Relaxed structures from a DFT study of SiH2(NEt2)2 adsorbed on fluorinated rutile SnO2(110), with 4.7 terminal F and 4.7 bridging F per nm²

They can include metastable forms and reference structures, such as a clean host or a free molecule. Learned potentials proposed many of the starting structures, and made any amorphous part.

A slab (C8F32H22N2O112SiSn64), relaxed in r2SCAN+rVV10 with the first 104 atoms held:
241
Lattice="14.4465 0 0 -6.2327 11.8843 0 0 0 38" pbc="T T F"
F 0.001 -0.001 5
F 2.834 1.485 5
F 5.666 2.97 5
F 8.499 4.456 5
F -3.115 5.941 5
F -0.283 7.427 5
F 2.55 8.912 5
F 5.382 10.398 5
F 7.221 0.004 5.769
F 10.053 1.489 5.769
F -1.56 2.974 5.769
F 1.272 4.46 5.769
F 4.104 5.946 5.769
F 6.937 7.431 5.769
F -4.677 8.917 5.769
F -1.844 10.402 5.769
Sn -0.003 0.004 6.896
Sn 2.83 1.49 6.896
Sn 5.662 2.975 6.896
Sn 8.495 4.461 6.896
Sn -3.119 5.946 6.896
Sn -0.287 7.432 6.896
Sn 2.546 8.918 6.896
Sn 5.378 10.403 6.896
O 12.404 0.45 7.004
O 4.869 1.046 7.01
O 0.79 1.935 7.004
O 7.701 2.531 7.01
O 3.623 3.421 7.004
O 10.534 4.017 7.01
O 6.455 4.906 7.004
O -1.08 5.502 7.01
O 9.288 6.392 7.004
O 1.752 6.988 7.01
O -2.326 7.877 7.004
O 4.585 8.473 7.01
O 0.506 9.363 7.004
O 7.417 9.959 7.01
O 3.339 10.848 7.004
O -4.197 11.444 7.01
Sn 8.637 0.747 7.099
Sn 11.469 2.233 7.099
Sn -0.145 3.718 7.099
Sn 2.688 5.204 7.099
Sn 5.52 6.689 7.099
Sn 8.353 8.175 7.099
Sn -3.261 9.661 7.099
Sn -0.429 11.146 7.099
O 7.22 0.006 8.351
O 10.052 1.491 8.351
O -1.562 2.977 8.351
O 1.271 4.463 8.351
O 4.103 5.948 8.351
O 6.936 7.434 8.351
O -4.678 8.919 8.351
O -1.845 10.405 8.351
O -0.003 0.005 8.982
O 2.829 1.491 8.982
O 5.662 2.977 8.982
O 8.494 4.462 8.982
O -3.12 5.948 8.982
O -0.287 7.433 8.982
O 2.546 8.919 8.982
O 5.378 10.404 8.982
Sn 1.414 0.747 10.277
Sn 4.246 2.232 10.277
Sn 7.079 3.718 10.277
Sn 9.912 5.204 10.277
Sn -1.702 6.689 10.277
Sn 1.13 8.175 10.277
Sn 3.963 9.66 10.277
Sn 6.795 11.146 10.277
Sn 7.221 0.004 10.414
O 5.2 0.414 10.362
O 12.073 1.081 10.362
Sn 10.053 1.49 10.414
O 8.033 1.899 10.362
O 0.459 2.567 10.362
Sn -1.561 2.976 10.414
O 10.865 3.385 10.362
O 3.292 4.052 10.362
Sn 1.272 4.461 10.414
O -0.749 4.87 10.362
O 6.125 5.538 10.362
Sn 4.104 5.947 10.414
O 2.084 6.356 10.362
O 8.957 7.024 10.362
Sn 6.937 7.432 10.414
O 4.916 7.842 10.362
O -2.657 8.509 10.362
Sn -4.677 8.918 10.414
O 7.749 9.327 10.362
O 0.176 9.995 10.362
Sn -1.845 10.403 10.414
O -3.865 10.813 10.362
O 3.008 11.48 10.362
O -0.003 0.005 11.594
O 2.83 1.49 11.594
O 5.662 2.976 11.594
O 8.495 4.461 11.594
O -3.119 5.947 11.594
O -0.286 7.433 11.594
O 2.546 8.918 11.594
O 5.378 10.404 11.594
O 7.222 0.006 12.461
O 10.053 1.49 12.462
O 12.882 2.976 12.46
O 1.272 4.463 12.459
O 4.106 5.948 12.461
O 6.935 7.432 12.462
O 9.768 8.916 12.459
O -1.842 10.404 12.459
Sn -0.003 0.004 13.628
Sn 2.83 1.491 13.627
Sn 5.663 2.975 13.629
Sn 8.493 4.461 13.629
Sn -3.12 5.946 13.625
Sn -0.285 7.433 13.626
Sn 2.547 8.918 13.63
Sn 5.378 10.404 13.63
O 12.424 0.414 13.704
O 4.85 1.081 13.704
O 0.809 1.899 13.702
O 7.683 2.566 13.703
O 3.642 3.385 13.702
O 10.514 4.053 13.705
O 6.474 4.87 13.702
O -1.099 5.539 13.704
O 9.307 6.355 13.703
O 1.735 7.024 13.703
O -2.306 7.841 13.704
O 4.567 8.509 13.704
O 0.527 9.327 13.704
O 7.399 9.994 13.703
O 3.359 10.812 13.704
O -4.215 11.48 13.702
Sn 8.637 0.747 13.777
Sn 11.467 2.232 13.774
Sn -0.146 3.718 13.765
Sn 2.691 5.205 13.77
Sn 5.521 6.69 13.777
Sn 8.351 8.174 13.771
Sn -3.261 9.661 13.764
Sn -0.426 11.147 13.772
O 7.222 0.002 15.084
O 10.053 1.489 15.085
O -1.56 2.979 15.078
O 1.27 4.461 15.072
O 4.102 5.951 15.085
O 6.939 7.431 15.086
O -4.675 8.916 15.075
O -1.845 10.399 15.075
O 14.444 0.001 15.705
O 2.828 1.491 15.704
O 5.664 2.978 15.706
O 8.489 4.462 15.707
O 11.326 5.947 15.703
O -0.283 7.434 15.704
O 2.55 8.915 15.71
O 5.378 10.403 15.709
Sn 1.413 0.747 16.946
Sn 4.247 2.232 16.947
Sn 9.909 5.201 16.943
Sn -1.702 6.69 16.934
Sn 7.077 3.717 16.956
Sn 1.132 8.176 16.95
Sn 3.964 9.661 16.956
Sn 6.794 11.147 16.951
O 5.181 0.448 17.067
O 12.095 1.049 17.079
O 8.013 1.934 17.081
O 0.474 2.53 17.073
O 10.849 3.422 17.071
O 3.312 4.017 17.066
Sn 1.276 4.455 17.136
O -0.762 4.908 17.083
O 6.142 5.502 17.087
O 2.058 6.388 17.084
O 8.982 6.989 17.08
O 4.901 7.877 17.089
O -2.639 8.474 17.089
Sn -4.679 8.921 17.143
O 7.732 9.362 17.078
O 0.191 9.955 17.077
Sn -1.845 10.407 17.143
O -3.884 10.846 17.074
O 3.027 11.444 17.082
Sn 7.221 0.004 17.163
Sn 10.053 1.49 17.164
Sn -1.562 2.977 17.152
Sn 4.103 5.948 17.164
Sn 6.939 7.43 17.165
F 0.001 0.006 18.296
F 2.827 1.489 18.292
F 5.657 2.973 18.296
F 8.5 4.466 18.298
F -3.109 5.944 18.296
F -0.299 7.433 18.301
F 2.544 8.913 18.302
F 5.383 10.405 18.298
F 10.06 1.506 19.071
F -1.563 3.005 19.068
F 1.297 4.421 19.054
F 4.074 5.951 19.075
F 6.97 7.42 19.078
F 9.764 8.918 19.062
F -1.849 10.423 19.059
F 0.97 11.87 19.072
H 1.473 6.285 20.349
H 10.456 6.887 20.31
H -1.904 8.266 20.317
H -0.477 5.144 20.384
H 0.698 7.841 20.735
H -3.26 9.17 20.898
H -0.123 2.794 21.033
C 1.364 7.06 21.107
C -2.392 8.606 21.246
H 8.254 7.103 21.316
H 2.349 7.497 21.275
H -1.762 4.541 21.418
C -0.704 4.814 21.401
C 10.384 6.833 21.401
H -1.165 10.337 21.39
H 1.208 3.796 21.595
H 9.139 8.6 21.574
C 0.147 3.589 21.726
H 10.338 5.781 21.693
C 9.102 7.544 21.841
N -2.871 7.443 21.977
C -1.454 9.502 22.027
N -0.497 5.909 22.348
H -0.538 8.991 22.329
C 0.838 6.48 22.422
H -0.035 3.255 22.749
H 1.528 5.694 22.754
H 8.956 7.447 22.917
H -1.939 9.889 22.925
Si -1.882 6.587 23.128
H 0.83 7.246 23.2
H -2.741 5.493 23.625
H -1.395 7.487 24.19

A slab (C8F32H22N2O112SiSn64), relaxed in r2SCAN+rVV10 with the first 104 atoms held:
241
Lattice="14.4465 0 0 -6.2327 11.8843 0 0 0 38" pbc="T T F"
F 0.001 -0.001 5
F 2.834 1.485 5
F 5.666 2.97 5
F 8.499 4.456 5
F -3.115 5.941 5
F -0.283 7.427 5
F 2.55 8.912 5
F 5.382 10.398 5
F 7.221 0.004 5.769
F 10.053 1.489 5.769
F -1.56 2.974 5.769
F 1.272 4.46 5.769
F 4.104 5.946 5.769
F 6.937 7.431 5.769
F -4.677 8.917 5.769
F -1.844 10.402 5.769
Sn -0.003 0.004 6.896
Sn 2.83 1.49 6.896
Sn 5.662 2.975 6.896
Sn 8.495 4.461 6.896
Sn -3.119 5.946 6.896
Sn -0.287 7.432 6.896
Sn 2.546 8.918 6.896
Sn 5.378 10.403 6.896
O 12.404 0.45 7.004
O 4.869 1.046 7.01
O 0.79 1.935 7.004
O 7.701 2.531 7.01
O 3.623 3.421 7.004
O 10.534 4.017 7.01
O 6.455 4.906 7.004
O -1.08 5.502 7.01
O 9.288 6.392 7.004
O 1.752 6.988 7.01
O -2.326 7.877 7.004
O 4.585 8.473 7.01
O 0.506 9.363 7.004
O 7.417 9.959 7.01
O 3.339 10.848 7.004
O -4.197 11.444 7.01
Sn 8.637 0.747 7.099
Sn 11.469 2.233 7.099
Sn -0.145 3.718 7.099
Sn 2.688 5.204 7.099
Sn 5.52 6.689 7.099
Sn 8.353 8.175 7.099
Sn -3.261 9.661 7.099
Sn -0.429 11.146 7.099
O 7.22 0.006 8.351
O 10.052 1.491 8.351
O -1.562 2.977 8.351
O 1.271 4.463 8.351
O 4.103 5.948 8.351
O 6.936 7.434 8.351
O -4.678 8.919 8.351
O -1.845 10.405 8.351
O -0.003 0.005 8.982
O 2.829 1.491 8.982
O 5.662 2.977 8.982
O 8.494 4.462 8.982
O -3.12 5.948 8.982
O -0.287 7.433 8.982
O 2.546 8.919 8.982
O 5.378 10.404 8.982
Sn 1.414 0.747 10.277
Sn 4.246 2.232 10.277
Sn 7.079 3.718 10.277
Sn 9.912 5.204 10.277
Sn -1.702 6.689 10.277
Sn 1.13 8.175 10.277
Sn 3.963 9.66 10.277
Sn 6.795 11.146 10.277
Sn 7.221 0.004 10.414
O 5.2 0.414 10.362
O 12.073 1.081 10.362
Sn 10.053 1.49 10.414
O 8.033 1.899 10.362
O 0.459 2.567 10.362
Sn -1.561 2.976 10.414
O 10.865 3.385 10.362
O 3.292 4.052 10.362
Sn 1.272 4.461 10.414
O -0.749 4.87 10.362
O 6.125 5.538 10.362
Sn 4.104 5.947 10.414
O 2.084 6.356 10.362
O 8.957 7.024 10.362
Sn 6.937 7.432 10.414
O 4.916 7.842 10.362
O -2.657 8.509 10.362
Sn -4.677 8.918 10.414
O 7.749 9.327 10.362
O 0.176 9.995 10.362
Sn -1.845 10.403 10.414
O -3.865 10.813 10.362
O 3.008 11.48 10.362
O -0.003 0.005 11.594
O 2.83 1.49 11.594
O 5.662 2.976 11.594
O 8.495 4.461 11.594
O -3.119 5.947 11.594
O -0.286 7.433 11.594
O 2.546 8.918 11.594
O 5.378 10.404 11.594
O 7.22 0.004 12.462
O 10.05 1.489 12.46
O -1.561 2.976 12.459
O 1.274 4.462 12.461
O 4.104 5.947 12.462
O 6.937 7.433 12.462
O -4.677 8.918 12.462
O -1.845 10.403 12.462
Sn -0.004 0.004 13.625
Sn 2.831 1.49 13.626
Sn 5.663 2.976 13.629
Sn 8.494 4.461 13.627
Sn -3.12 5.946 13.625
Sn -0.286 7.433 13.626
Sn 2.546 8.918 13.629
Sn 5.377 10.403 13.628
O 12.422 0.413 13.702
O 4.85 1.081 13.703
O 0.81 1.899 13.703
O 7.682 2.566 13.703
O 3.642 3.385 13.703
O 10.515 4.051 13.702
O 6.474 4.87 13.703
O -1.098 5.538 13.703
O 9.307 6.354 13.705
O 1.734 7.023 13.703
O -2.306 7.84 13.706
O 4.566 8.509 13.703
O 0.526 9.327 13.703
O 7.398 9.995 13.705
O 3.358 10.812 13.703
O -4.216 11.481 13.706
Sn 8.635 0.746 13.775
Sn 11.467 2.232 13.766
Sn -0.143 3.719 13.768
Sn 2.689 5.205 13.776
Sn 5.521 6.689 13.776
Sn 8.353 8.175 13.775
Sn -3.261 9.66 13.775
Sn -0.429 11.146 13.775
O 7.22 0.004 15.085
O 10.055 1.491 15.081
O -1.561 2.975 15.074
O 1.269 4.459 15.083
O 4.104 5.946 15.086
O 6.936 7.432 15.084
O -4.677 8.918 15.083
O -1.845 10.403 15.083
O 14.438 0.009 15.701
O 2.832 1.495 15.703
O 5.663 2.977 15.707
O 8.493 4.456 15.705
O 11.329 5.939 15.701
O -0.281 7.431 15.703
O 2.548 8.917 15.707
O 5.374 10.404 15.705
Sn 1.416 0.745 16.933
Sn 4.248 2.234 16.949
Sn 9.907 5.204 16.94
Sn -1.703 6.692 16.933
Sn 1.133 8.175 16.949
Sn 6.793 11.142 16.941
Sn 7.078 3.718 16.954
Sn 3.962 9.659 16.955
O 5.179 0.449 17.079
O 12.095 1.046 17.086
O 8.016 1.935 17.078
O 0.474 2.528 17.086
Sn 12.884 2.975 17.139
O 10.849 3.422 17.084
O 3.305 4.014 17.082
O -0.771 4.904 17.085
O 6.144 5.501 17.078
O 2.061 6.388 17.082
O 8.977 6.988 17.073
O 4.898 7.877 17.078
O -2.638 8.472 17.073
O 7.731 9.363 17.074
O 0.193 9.956 17.079
O -3.884 10.848 17.074
O 3.029 11.445 17.079
Sn 7.22 0.004 17.164
Sn 10.051 1.489 17.155
Sn 1.272 4.461 17.159
Sn 4.105 5.947 17.164
Sn 6.936 7.432 17.163
Sn -4.677 8.917 17.162
Sn -1.845 10.403 17.161
F 2.822 1.496 18.292
F 5.661 2.974 18.297
F 8.502 4.46 18.297
F -3.124 5.958 18.287
F -0.286 7.421 18.292
F 2.545 8.916 18.297
F 5.382 10.409 18.297
F -6.229 11.878 18.288
F 7.224 0.005 19.071
F 10.068 1.5 19.07
F -1.558 2.981 19.064
F 1.241 4.446 19.079
F 4.091 5.939 19.072
F 6.947 7.437 19.07
F -4.67 8.92 19.073
F -1.859 10.395 19.072
H 0.195 1.703 20.011
H -1.615 5.162 20.009
H 10.508 4.978 20.413
H 6.924 11.795 20.41
H 2.315 0.413 20.473
H -1.464 7.639 20.469
H 11.967 1.211 20.564
H 10.901 3.258 20.555
H 1.373 2.633 20.911
H -0.178 5.598 20.908
C 0.714 1.766 20.974
C -1.267 5.553 20.972
C 12.48 0.414 21.1
C 10.538 4.13 21.098
H -2.938 6.958 21.14
H -5.319 11.476 21.142
C 1.524 0.492 21.219
C -1.85 6.945 21.216
H 9.517 3.935 21.427
H 5.507 11.567 21.429
N -0.263 2.016 22.023
N -1.62 4.608 22.021
H 1.991 0.515 22.205
H -1.562 7.316 22.201
C 13.233 0.95 22.312
C 11.41 4.436 22.311
H 0.866 4.258 22.66
H 13.782 0.125 22.788
Si -0.438 3.576 22.762
H 11.046 5.354 22.792
H 12.529 1.322 23.06
H 11.313 3.641 23.055
H -0.929 3.32 24.134

A slab (C8F32H22N2O112SiSn64), relaxed in r2SCAN+rVV10 with the first 104 atoms held:
241
Lattice="14.4465 0 0 -6.2327 11.8843 0 0 0 38" pbc="T T F"
F 0.001 -0.001 5
F 2.834 1.485 5
F 5.666 2.97 5
F 8.499 4.456 5
F -3.115 5.941 5
F -0.283 7.427 5
F 2.55 8.912 5
F 5.382 10.398 5
F 7.221 0.004 5.769
F 10.053 1.489 5.769
F -1.56 2.974 5.769
F 1.272 4.46 5.769
F 4.104 5.946 5.769
F 6.937 7.431 5.769
F -4.677 8.917 5.769
F -1.844 10.402 5.769
Sn -0.003 0.004 6.896
Sn 2.83 1.49 6.896
Sn 5.662 2.975 6.896
Sn 8.495 4.461 6.896
Sn -3.119 5.946 6.896
Sn -0.287 7.432 6.896
Sn 2.546 8.918 6.896
Sn 5.378 10.403 6.896
O 12.404 0.45 7.004
O 4.869 1.046 7.01
O 0.79 1.935 7.004
O 7.701 2.531 7.01
O 3.623 3.421 7.004
O 10.534 4.017 7.01
O 6.455 4.906 7.004
O -1.08 5.502 7.01
O 9.288 6.392 7.004
O 1.752 6.988 7.01
O -2.326 7.877 7.004
O 4.585 8.473 7.01
O 0.506 9.363 7.004
O 7.417 9.959 7.01
O 3.339 10.848 7.004
O -4.197 11.444 7.01
Sn 8.637 0.747 7.099
Sn 11.469 2.233 7.099
Sn -0.145 3.718 7.099
Sn 2.688 5.204 7.099
Sn 5.52 6.689 7.099
Sn 8.353 8.175 7.099
Sn -3.261 9.661 7.099
Sn -0.429 11.146 7.099
O 7.22 0.006 8.351
O 10.052 1.491 8.351
O -1.562 2.977 8.351
O 1.271 4.463 8.351
O 4.103 5.948 8.351
O 6.936 7.434 8.351
O -4.678 8.919 8.351
O -1.845 10.405 8.351
O -0.003 0.005 8.982
O 2.829 1.491 8.982
O 5.662 2.977 8.982
O 8.494 4.462 8.982
O -3.12 5.948 8.982
O -0.287 7.433 8.982
O 2.546 8.919 8.982
O 5.378 10.404 8.982
Sn 1.414 0.747 10.277
Sn 4.246 2.232 10.277
Sn 7.079 3.718 10.277
Sn 9.912 5.204 10.277
Sn -1.702 6.689 10.277
Sn 1.13 8.175 10.277
Sn 3.963 9.66 10.277
Sn 6.795 11.146 10.277
Sn 7.221 0.004 10.414
O 5.2 0.414 10.362
O 12.073 1.081 10.362
Sn 10.053 1.49 10.414
O 8.033 1.899 10.362
O 0.459 2.567 10.362
Sn -1.561 2.976 10.414
O 10.865 3.385 10.362
O 3.292 4.052 10.362
Sn 1.272 4.461 10.414
O -0.749 4.87 10.362
O 6.125 5.538 10.362
Sn 4.104 5.947 10.414
O 2.084 6.356 10.362
O 8.957 7.024 10.362
Sn 6.937 7.432 10.414
O 4.916 7.842 10.362
O -2.657 8.509 10.362
Sn -4.677 8.918 10.414
O 7.749 9.327 10.362
O 0.176 9.995 10.362
Sn -1.845 10.403 10.414
O -3.865 10.813 10.362
O 3.008 11.48 10.362
O -0.003 0.005 11.594
O 2.83 1.49 11.594
O 5.662 2.976 11.594
O 8.495 4.461 11.594
O -3.119 5.947 11.594
O -0.286 7.433 11.594
O 2.546 8.918 11.594
O 5.378 10.404 11.594
O 7.219 0.007 12.461
O 10.053 1.492 12.461
O -1.562 2.978 12.462
O 1.27 4.462 12.461
O 4.104 5.947 12.46
O 6.937 7.432 12.46
O -4.677 8.918 12.46
O -1.844 10.404 12.461
Sn -0.004 0.005 13.629
Sn 2.828 1.491 13.628
Sn 5.661 2.976 13.626
Sn 8.494 4.462 13.626
Sn -3.118 5.947 13.626
Sn -0.286 7.434 13.627
Sn 2.547 8.919 13.629
Sn 5.378 10.405 13.629
O 12.423 0.415 13.703
O 4.848 1.082 13.705
O 0.808 1.899 13.702
O 7.682 2.568 13.705
O 3.641 3.385 13.703
O 10.515 4.054 13.705
O 6.474 4.87 13.703
O -1.098 5.54 13.705
O 9.308 6.356 13.703
O 1.734 7.025 13.702
O -2.307 7.842 13.703
O 4.567 8.51 13.704
O 0.527 9.328 13.702
O 7.398 9.994 13.704
O 3.358 10.814 13.702
O -4.216 11.48 13.703
Sn 8.637 0.749 13.772
Sn 11.469 2.234 13.773
Sn -0.145 3.719 13.775
Sn 2.686 5.204 13.77
Sn 5.522 6.691 13.771
Sn 8.352 8.175 13.771
Sn -3.26 9.662 13.771
Sn -0.429 11.147 13.774
O 7.221 0.006 15.081
O 10.052 1.493 15.083
O -1.562 2.977 15.082
O 1.274 4.46 15.083
O 4.105 5.947 15.076
O 6.94 7.427 15.083
O 9.768 8.918 15.077
O -1.846 10.403 15.082
O 14.442 0.005 15.708
O 2.823 1.493 15.705
O 5.659 2.977 15.703
O 8.493 4.464 15.704
O -3.118 5.949 15.703
O -0.284 7.438 15.703
O 2.548 8.921 15.707
O 5.377 10.409 15.706
Sn 4.241 2.232 16.942
Sn 7.077 3.718 16.939
Sn 9.912 5.205 16.939
Sn -1.699 6.694 16.941
Sn 1.41 0.749 16.953
Sn 1.131 8.179 16.951
Sn 3.963 9.664 16.95
Sn 6.792 11.148 16.951
O 5.179 0.45 17.075
O 12.089 1.049 17.082
O 8.012 1.937 17.081
O 0.478 2.534 17.078
O 10.846 3.425 17.079
O 3.317 4.023 17.086
O -0.767 4.909 17.079
O 6.14 5.499 17.086
Sn 4.1 5.956 17.144
O 2.063 6.394 17.068
O 8.978 6.988 17.082
O 4.906 7.882 17.071
O -2.644 8.473 17.077
Sn -4.68 8.923 17.146
O 7.725 9.358 17.08
O 0.192 9.96 17.074
O -3.886 10.849 17.073
O 3.027 11.449 17.082
Sn 7.219 0.004 17.155
Sn 10.052 1.492 17.16
Sn -1.56 2.978 17.158
Sn 1.272 4.463 17.161
Sn 6.938 7.43 17.163
Sn -1.846 10.404 17.161
F 14.441 0.003 18.297
F 2.83 1.493 18.296
F 5.662 2.967 18.294
F 8.494 4.464 18.3
F -3.118 5.955 18.291
F -0.289 7.434 18.293
F 2.549 8.919 18.294
F 5.378 10.404 18.297
F 10.04 1.526 19.074
F -1.561 2.983 19.068
F 1.298 4.465 19.072
F 4.1 6.013 19.057
F 6.955 7.384 19.081
F 9.739 8.927 19.06
F -1.861 10.393 19.071
F 0.98 11.881 19.065
H 6.307 4.408 20.122
H 9.807 6.43 20.217
H 6.918 2.139 20.398
H 10.27 3.839 20.374
H 3.835 4.214 20.435
H 11.593 4.994 20.602
H 8.541 2.652 20.874
H 4.676 2.773 21.025
H -3.561 8.507 21.008
C 10.995 4.227 21.092
C 5.831 4.625 21.088
H 5.632 5.697 21.088
H 8.671 7.44 21.083
C 7.623 2.18 21.226
C 4.525 3.84 21.19
C 9.565 6.829 21.207
H 11.668 3.41 21.348
H 7.853 1.149 21.492
C -3.713 7.684 21.704
H -2.79 7.107 21.761
N 9.266 5.737 22.122
H 4.07 3.98 22.172
N 6.751 4.325 22.175
C 10.315 4.75 22.349
C 7.044 2.92 22.425
H 6.116 2.428 22.741
H -3.931 8.089 22.694
H 7.018 6.837 22.806
H 9.881 3.921 22.914
Si 7.733 5.552 22.909
H 11.075 5.199 23.005
H 7.727 2.865 23.277
H 8.01 5.083 24.285

A slab (C8F32H22N2O112SiSn64), relaxed in r2SCAN+rVV10 with the first 104 atoms held:
241
Lattice="14.4465 0 0 -6.2327 11.8843 0 0 0 38" pbc="T T F"
F 0.001 -0.001 5
F 2.834 1.485 5
F 5.666 2.97 5
F 8.499 4.456 5
F -3.115 5.941 5
F -0.283 7.427 5
F 2.55 8.912 5
F 5.382 10.398 5
F 7.221 0.004 5.769
F 10.053 1.489 5.769
F -1.56 2.974 5.769
F 1.272 4.46 5.769
F 4.104 5.946 5.769
F 6.937 7.431 5.769
F -4.677 8.917 5.769
F -1.844 10.402 5.769
Sn -0.003 0.004 6.896
Sn 2.83 1.49 6.896
Sn 5.662 2.975 6.896
Sn 8.495 4.461 6.896
Sn -3.119 5.946 6.896
Sn -0.287 7.432 6.896
Sn 2.546 8.918 6.896
Sn 5.378 10.403 6.896
O 12.404 0.45 7.004
O 4.869 1.046 7.01
O 0.79 1.935 7.004
O 7.701 2.531 7.01
O 3.623 3.421 7.004
O 10.534 4.017 7.01
O 6.455 4.906 7.004
O -1.08 5.502 7.01
O 9.288 6.392 7.004
O 1.752 6.988 7.01
O -2.326 7.877 7.004
O 4.585 8.473 7.01
O 0.506 9.363 7.004
O 7.417 9.959 7.01
O 3.339 10.848 7.004
O -4.197 11.444 7.01
Sn 8.637 0.747 7.099
Sn 11.469 2.233 7.099
Sn -0.145 3.718 7.099
Sn 2.688 5.204 7.099
Sn 5.52 6.689 7.099
Sn 8.353 8.175 7.099
Sn -3.261 9.661 7.099
Sn -0.429 11.146 7.099
O 7.22 0.006 8.351
O 10.052 1.491 8.351
O -1.562 2.977 8.351
O 1.271 4.463 8.351
O 4.103 5.948 8.351
O 6.936 7.434 8.351
O -4.678 8.919 8.351
O -1.845 10.405 8.351
O -0.003 0.005 8.982
O 2.829 1.491 8.982
O 5.662 2.977 8.982
O 8.494 4.462 8.982
O -3.12 5.948 8.982
O -0.287 7.433 8.982
O 2.546 8.919 8.982
O 5.378 10.404 8.982
Sn 1.414 0.747 10.277
Sn 4.246 2.232 10.277
Sn 7.079 3.718 10.277
Sn 9.912 5.204 10.277
Sn -1.702 6.689 10.277
Sn 1.13 8.175 10.277
Sn 3.963 9.66 10.277
Sn 6.795 11.146 10.277
Sn 7.221 0.004 10.414
O 5.2 0.414 10.362
O 12.073 1.081 10.362
Sn 10.053 1.49 10.414
O 8.033 1.899 10.362
O 0.459 2.567 10.362
Sn -1.561 2.976 10.414
O 10.865 3.385 10.362
O 3.292 4.052 10.362
Sn 1.272 4.461 10.414
O -0.749 4.87 10.362
O 6.125 5.538 10.362
Sn 4.104 5.947 10.414
O 2.084 6.356 10.362
O 8.957 7.024 10.362
Sn 6.937 7.432 10.414
O 4.916 7.842 10.362
O -2.657 8.509 10.362
Sn -4.677 8.918 10.414
O 7.749 9.327 10.362
O 0.176 9.995 10.362
Sn -1.845 10.403 10.414
O -3.865 10.813 10.362
O 3.008 11.48 10.362
O -0.003 0.005 11.594
O 2.83 1.49 11.594
O 5.662 2.976 11.594
O 8.495 4.461 11.594
O -3.119 5.947 11.594
O -0.286 7.433 11.594
O 2.546 8.918 11.594
O 5.378 10.404 11.594
O 7.22 0.004 12.459
O 10.055 1.49 12.459
O -1.558 2.976 12.46
O 1.273 4.459 12.462
O 4.105 5.945 12.461
O 6.939 7.43 12.461
O -4.676 8.917 12.462
O -1.845 10.401 12.461
Sn -0.002 0.002 13.628
Sn 2.83 1.489 13.627
Sn 5.663 2.974 13.624
Sn 8.497 4.461 13.625
Sn -3.116 5.946 13.629
Sn -0.285 7.432 13.63
Sn 2.547 8.916 13.628
Sn 5.379 10.402 13.629
O 12.424 0.412 13.702
O 4.85 1.079 13.699
O 0.809 1.897 13.705
O 7.684 2.566 13.701
O 3.643 3.383 13.704
O 10.517 4.052 13.7
O 6.476 4.868 13.706
O -1.096 5.538 13.702
O 9.31 6.355 13.704
O 1.734 7.022 13.702
O -2.305 7.841 13.704
O 4.567 8.508 13.702
O 0.527 9.327 13.704
O 7.399 9.992 13.7
O 3.358 10.811 13.703
O -4.214 11.478 13.701
Sn 8.637 0.746 13.767
Sn 11.473 2.233 13.77
Sn -0.143 3.718 13.776
Sn 2.689 5.203 13.774
Sn 5.522 6.688 13.774
Sn 8.354 8.174 13.775
Sn -3.261 9.659 13.775
Sn -0.429 11.145 13.769
O 7.218 0.007 15.076
O 10.054 1.489 15.073
O -1.563 2.979 15.082
O 1.273 4.461 15.083
O 4.104 5.948 15.081
O 6.938 7.432 15.082
O -4.676 8.918 15.085
O -1.841 10.402 15.082
O 2.831 1.483 15.701
O 5.665 2.965 15.7
O 8.503 4.461 15.7
O -3.111 5.945 15.707
O -0.285 7.435 15.709
O 2.547 8.913 15.706
O 5.38 10.399 15.706
O 8.212 11.877 15.704
Sn 1.411 0.743 16.942
Sn 4.245 2.23 16.941
Sn 7.081 3.717 16.929
Sn 9.917 5.203 16.946
Sn 3.965 9.655 16.948
Sn -1.698 6.688 16.955
Sn 1.133 8.173 16.951
Sn 6.796 11.14 16.953
Sn 7.223 0.008 17.147
O 5.183 0.448 17.086
O 12.096 1.042 17.065
Sn 10.06 1.48 17.142
O 8.022 1.937 17.072
O 0.475 2.527 17.07
O 10.842 3.414 17.083
O 3.316 4.013 17.069
O -0.763 4.904 17.083
O 6.144 5.497 17.068
O 2.067 6.388 17.081
O 8.98 6.985 17.073
O 4.901 7.873 17.082
O -2.632 8.473 17.082
O 7.731 9.357 17.085
O 0.2 9.963 17.092
O -3.877 10.847 17.083
O 3.023 11.438 17.064
Sn -1.56 2.974 17.161
Sn 1.275 4.456 17.162
Sn 4.106 5.944 17.158
Sn 6.94 7.427 17.16
Sn -4.675 8.915 17.164
Sn -1.842 10.4 17.158
F -0.001 0.002 18.293
F 2.822 1.493 18.283
F 5.673 2.97 18.289
F 8.49 4.461 18.289
F -3.118 5.942 18.297
F -0.282 7.436 18.3
F 2.548 8.919 18.297
F 5.374 10.403 18.295
F 7.238 0.07 19.066
F 10.062 1.433 19.056
F 12.855 2.975 19.071
F 1.293 4.43 19.071
F 4.114 5.928 19.069
F 6.951 7.391 19.071
F -4.662 8.915 19.073
F -1.821 10.415 19.078
H 7.838 2.841 20.168
H 10.273 3.403 20.341
H 6.822 4.923 20.273
H 4.79 1.98 20.421
H 3.927 0.436 20.452
H -0.222 11.43 20.809
H 3.084 1.926 20.905
H 5.344 4.138 20.86
H 9.261 4.742 20.919
C 4.036 1.397 20.955
C 8.385 2.753 21.116
C 9.573 3.715 21.116
C 6.159 4.809 21.132
H 8.741 1.722 21.159
H 5.734 5.793 21.325
H -0.809 9.249 21.809
H -2.147 10.371 21.948
C -0.171 11.289 21.893
H 10.088 3.685 22.078
H 0.858 11.006 22.126
N 7.486 2.982 22.237
C -1.132 10.172 22.291
C 4.454 1.221 22.411
C 6.904 4.313 22.364
N 5.787 0.663 22.576
H 7.713 5.017 22.599
H 3.733 0.564 22.915
H 4.42 2.182 22.933
H 6.238 4.305 23.23
Si 7.024 1.664 23.261
H -1.138 10.024 23.372
H 8.2 0.796 23.468
H 6.47 2.281 24.486
